| Crystal | Symmetry | Case | Functional | Remark | Result | measured |
|---|---|---|---|---|---|---|
| amorphous multicomponent oxide with In, Ga and Zn cations in a mole ratio of 10:1:1 | - | O atom (neighbours In at 2.03 Å (which has 4 O), In at 2.15 Å (5 O), In at 2.36 Å (6 O); 1.37 Å from the defect) at an O vacancy (charge +2; the missing O was bonded to 3 In; nearest metals In at 2.1 Å, In at 2.3 Å, In at 2.5 Å, In at 2.9 Å and In at 3.4 Å) | HSE06 on r2SCAN geometries | such values missed their lab check; a learned potential made the glass | ¹⁷O quadrupole coupling C_Q (eQV_zz/h) -3.19 MHz; asymmetry η$_Q$ of the quadrupole coupling tensor 0.70 | - |
| Si0.5Ge0.5(100), with OH on each dimer's Si and H on its Ge, on alternate sides of the row | - | reaction Ge-H* + BuSH → Ge-SBu* + H2 (BuSH = butanethiol), 1.22 nm² cell, gas at 10 Pa | transition-state theory on r2SCAN+rVV10 | this method missed its lab check on sticking probabilities; one random arrangement of the alloy; with estimated vibrations | log10 of the net rate per site in s⁻¹ at 150 °C, ignoring competing reactions -13.2; log10 of the net rate per site in s⁻¹ at 250 °C, ignoring competing reactions -10.8; log10 of the net rate per site in s⁻¹ at 350 °C, ignoring competing reactions -9.2; log10 of the net rate per site in s⁻¹ at 450 °C, ignoring competing reactions -8.1 | - |
| Nb5Se4 | I4/m | - | r2SCAN | - | lattice parameter a 9.938 Å; unit-cell edge length c 3.454 Å | a = 9.868, c = 3.447 Å (Ti5Te4 type, single crystal, single-crystal X-ray diffraction) |
| Σ29 (520)[001] symmetric tilt grain boundary in diamond-cubic C | - | - | r2SCAN | not checked against measurements | work of separation W$_{sep}$ to relaxed, clean crystal surfaces 9.69 J m⁻²; perfect-crystal cleavage energy for the planes of the boundary 13.10 J m⁻² | - |
| low-k organosilicate glass (SiCOH) with a 1:1 CH3:Si ratio (Si$_{22}$C$_{22}$O$_{33}$H$_{66}$ supercell) | - | reaction Si-CH3 + H2O → Si-OH + CH4 of one molecule with one Si-CH3 bond, mean over 3 typical bonds | PBE0-D3(BJ) on r2SCAN+rVV10 geometries | the same calculation in r2SCAN+rVV10 missed its lab check on reaction energies; the glass is a bond-switching model | ΔE$_r$ (free gas + empty glass → reacted glass + free gaseous byproduct, < 0 if favorable) -1.09 eV | - |
| β-Si$_3$N$_4$(0001) terminated with 6.0 NH$_2$/nm² and 6.0 NH/nm² | - | etch step (*N)2SiF2 + H(g) → (*N)SiF2• + *NH (H• breaking the Si-N back bond, from the N side; once the site has reacted with 1 HF; the site also has a dative bond to *NH2), 1.50 nm² cell | HSE06-D3(BJ)//r2SCAN+rVV10 | this method missed its lab check on barriers; its electronic state is in doubt; semilocal DFT tends to lower or remove radicals' barriers | activation barrier in the reverse direction 0.51 eV | - |
| reaction [Zn(NH$_3$)$_3$(H$_2$O)$_3$]²⁺ ⇌ [Zn(NH$_3$)$_3$(OH)]⁺ + 2 H$_2$O + H⁺ in aqueous solution | - | - | PBE0-D3(BJ)/SMD//B3LYP-D4 with no outer waters and a literature proton hydration energy | the same calculation in ωB97M-V/SMD missed its lab check; the method's mean absolute error on like measurements is 4.1 log units | −log K$_a$ at 25 °C 5.5 | - |
| α-cristobalite SiO$_2$(101) surface with 4.9 single silanol groups per nm² | - | O atom (in H3OSi; bonded to H and Si; accepting an H bond from O, donating an H bond to O) of the adsorbed product of the step O-SiH2I* + H2O → O-SiH2(OH)* + HI (earlier: SiH2I2 binds at O-H and loses I as HI), coverage 0.61 per nm² | HSE06 ΔSCF on r2SCAN+rVV10 geometries | not checked against measurements; the product may have lower forms | O 1s CLS relative to O coordinated to 2 H in an isolated H$_2$O molecule -1.51 eV | - |